With r²SCAN+rVV10, we obtain for Ba3Sb2P (P-62m) a second-order elastic constant C11 of 52.9 GPa, a second-order elastic constant C12 of 27.2 GPa, a second-order elastic constant C13 of 22.9 GPa, a second-order elastic constant C33 of 55.3 GPa and a second-order elastic constant C44 of 21.8 GPa.

Calculations on Cr₂P₃O₁₀ (#11) with r²SCAN+U yield a mass density of 3.43 g/cm3.

Calculations on TiNbVMo (F-43m) with r²SCAN yield a titanium 3d density of states at the Fermi energy per eV per titanium atom of 0.68, a niobium 4d density of states at the Fermi energy per eV per niobium atom of 0.59, a vanadium 3d density of states at the Fermi energy per eV per vanadium atom of 0.79 and a molybdenum 4d density of states at the Fermi energy per eV per molybdenum atom of 0.64.

Calculations on Na2InGaBr4 (P2/m) with r²SCAN+rVV10 yield an effective mass of electrons of 0.60 m_0.

With r²SCAN, we obtain for Y₂CuGa₁₂ (#125) an average Bader charge of Y of 1.63 e, an average Bader charge of Cu of -0.40 e and an average Bader charge of Ga of -0.24 e.

Calculations on Cs₂BaTlSb₂ (#26) with r²SCAN+rVV10 yield a mean Bader basin volume V_Bader of Cs of 39.0 Å3, a mean Bader basin volume V_Bader of Ba of 30.6 Å3, a mean Bader basin volume V_Bader of Tl of 33.7 Å3 and a mean Bader basin volume V_Bader of Sb of 50.8 Å3.

Calculations on CuAuSe₂S₂ (#11) with r²SCAN yield an effective mass of electrons of 0.68 m_0.

Calculations on Rb₄LaCe₃S₈ (#166) with r²SCAN+rVV10 yield a number of 4p electrons per rubidium atom in filled states of 6.0, a mean energy of the filled rubidium 4p states measured from the valence band edge of -11.78 eV, a number of 5d electrons per lanthanum atom in filled states of 1.7, a number of 4f electrons per lanthanum atom in filled states of 0.2, a mean energy of the filled lanthanum 4f states measured from the valence band edge of -2.52 eV and a number of 5d electrons per cerium atom in filled states of 1.7.

With r²SCAN with spin–orbit coupling, we obtain for KV2IO8 (C2/m) a spin-splitting energy ΔE (VB) of 0.00 meV, a linear spin-splitting coefficient for holes of 0.00 eV Å, a spin-orbit-induced spin splitting in the conduction band of 0.00 meV and a spin-splitting strength α in the conduction band of 0.00 eV Å.

Calculations on Ca3Au9In2 (Immm) with r²SCAN yield a colour parameter L* of 87, a CIELAB a* (+ red, − green) of -1, a b* (CIELAB color) of 6 and a CIELAB chroma C* of 6.

With r²SCAN+U shifted to the HSE06 gap, we obtain for In₂AlVO₆ (#146) a calculated absorption onset relative to the band gap of 0.48 eV, a direct absorption onset at α = 10 μm⁻¹ of 4.93 eV, a 589 nm absorption coefficient due to k-conserving transitions of 0.00 per μm and a limiting efficiency of a 0.5-micrometre-thick solar cell based on the direct absorption spectrum of 3.1 %.

With r²SCAN, we obtain for Sc6Zr2O (C2/m) an average Bader charge of Zr of -1.37 e and an average Bader charge of O of -1.57 e.

With r²SCAN, we obtain for SrTiIr₂Al (#119) a 400–700 nm absorption cross section per volume of a sphere in water in the small-particle limit of 13 μm²/μm³ and a 700–1350 nm absorption cross section per volume of a sphere in water in the small-particle limit of 5.7 μm²/μm³.

Calculations on SrCaPdO₃ (#12) with r²SCAN yield a principal EFG component Vzz at the Sr site of 0.63 ×10²¹ V/m², a η of the EFG at Sr of 0.22, a magnitude of CQ(Sr) of 4.63 MHz, a frequency of the uppermost Sr NQR line of 0.769 MHz, a principal EFG component Vzz at the Ca site of -2.38 ×10²¹ V/m² and a η of the EFG at Ca of 0.14.

With r²SCAN+rVV10, we obtain for CsAuI₆ (#2) a number of 5p electrons per cesium atom in filled states of 6.0, a mean energy of the filled cesium 5p states measured from the valence band edge of -7.58 eV, a number of 5d electrons per gold atom in filled states of 9.4, a mean energy of the filled gold 5d states measured from the valence band edge of -4.30 eV, a number of 5p electrons per iodine atom in filled states of 5.2 and a mean energy of the filled iodine 5p states measured from the valence band edge of -1.77 eV.

Calculations on SrLa₃Au₄ (#123) with r²SCAN yield an E_form of -0.8 eV atom⁻¹.